Simulation summary

CoSiTe in P2$_{1}$/c | HSE06 | theoretical minimum vertical gap between the valence and conduction bands 1.29 eV
Ba$_{3}$AsAt$_{3}$ in Pmmm | HSE06 | theoretical minimum vertical gap between the valence and conduction bands 1.80 eV
NaB$_{2}$F$_{7}$ in P2$_{1}$ | HSE06 | theoretical minimum vertical gap between the valence and conduction bands 10.48 eV
K$_{3}$(B$_{12}$H$_{12}$)Cl in R-3m | r²SCAN | theoretical minimum vertical gap between the valence and conduction bands 5.80 eV
CsYMnS$_{3}$ in Cmcm | r2SCAN+rVV10 | theoretical minimum vertical gap between the valence and conduction bands 2.11 eV
θ-alumina | r2SCAN0 | theoretical minimum vertical gap between the valence and conduction bands 8.37 eV | D$_{calc}$ 3.69 g cm⁻³ | energy relative to competing phases 26 meV atom⁻¹ [experiment: density 3.69 g/cm³ (θ); Al2O3 (α, R-3c): band gap 8.7 eV (single crystal)]
Li$_{2}$Cu$_{2}$HfSe$_{4}$ in P222 | PBE | theoretical minimum vertical gap between the valence and conduction bands 1.84 eV
BaBi$_{2}$Te$_{4}$ in I-42d | HSE06 | theoretical minimum vertical gap between the valence and conduction bands 0.99 eV
BaAl$_{4}$S$_{7}$ in Pmn2$_{1}$ | r2SCANh | theoretical minimum vertical gap between the valence and conduction bands 4.42 eV | D$_{calc}$ 2.83 g cm⁻³ | energy relative to competing phases -1 meV atom⁻¹
germanium monoxide in R3m | HSE06 | theoretical minimum vertical gap between the valence and conduction bands 2.21 eV
K3As7 in P-3 | HSE06 | theoretical minimum vertical gap between the valence and conduction bands 2.38 eV
CoMnO4H in P21212 | r²SCAN | theoretical minimum vertical gap between the valence and conduction bands 0.98 eV
rubidium perrhenate in I4$_{1}$/amd | HSE06 | theoretical minimum vertical gap between the valence and conduction bands 5.89 eV
LiZrNF$_{2}$ in P3m1 | HSE06 | theoretical minimum vertical gap between the valence and conduction bands 4.93 eV
Ca2AlSbO6 in P21/c | HSE06 | theoretical minimum vertical gap between the valence and conduction bands 5.24 eV
Li$_{2}$MgZnAs$_{2}$ in P-4m2 | HSE06 | theoretical minimum vertical gap between the valence and conduction bands 1.80 eV
CsKCoO$_{3}$ in P2$_{1}$/m | HSE06 | theoretical minimum vertical gap between the valence and conduction bands 3.10 eV | D$_{calc}$ 3.79 g cm⁻³
LuTaO$_{3}$(TeO$_{3}$) in Pna2$_{1}$ | r2SCANh | theoretical minimum vertical gap between the valence and conduction bands 4.14 eV | theoretical band gap with SOC 3.95 eV | D$_{calc}$ 8.01 g cm⁻³ | energy relative to competing phases 98 meV atom⁻¹
LiMnFeCl6 in Pnn2 | r2SCAN+U | theoretical minimum vertical gap between the valence and conduction bands 1.56 eV
zinc rhodium oxide spinel | HSE06 | theoretical minimum vertical gap between the valence and conduction bands 2.90 eV [experiment: band gap 2.1 eV (normal spinel, approximate; ligand-field gap)]
K2CoO3 in Cmcm | HSE06 | theoretical minimum vertical gap between the valence and conduction bands 2.37 eV | D$_{calc}$ 3.41 g cm⁻³
Fe$_{2}$ScO$_{6}$ in P-31m | PBE | theoretical minimum vertical gap between the valence and conduction bands 0.28 eV
Tl3MgOF5 in I4mm | HSE06 | theoretical minimum vertical gap between the valence and conduction bands 3.43 eV
CsSr$_{2}$BrCl$_{4}$ in I4/mcm | HSE06 | theoretical minimum vertical gap between the valence and conduction bands 6.34 eV
UNI in P4/nmm | HSE06 | theoretical minimum vertical gap between the valence and conduction bands 0.85 eV
Ba2CoMoO6 in I4/mmm | r²SCAN | theoretical minimum vertical gap between the valence and conduction bands 0.52 eV
Bi$_{2}$PtO$_{2}$Br$_{4}$ in C2/m | HSE06 | theoretical minimum vertical gap between the valence and conduction bands 2.29 eV
LiLuW$_{2}$O$_{8}$ in P2/c | r2SCANh | theoretical minimum vertical gap between the valence and conduction bands 4.91 eV | theoretical band gap with SOC 4.78 eV | D$_{calc}$ 8.34 g cm⁻³ | energy relative to competing phases -25 meV atom⁻¹
CdGe$_{2}$P$_{2}$ in P1 | HSE06 | theoretical minimum vertical gap between the valence and conduction bands 1.18 eV
CsBeF$_{3}$ in Pnma | HSE06 | theoretical minimum vertical gap between the valence and conduction bands 8.99 eV
FeAl$_{3}$O$_{6}$ in R32 | r2SCAN+U | theoretical minimum vertical gap between the valence and conduction bands 2.91 eV
Cs2TaO2N in Cmcm | HSE06 | theoretical minimum vertical gap between the valence and conduction bands 3.74 eV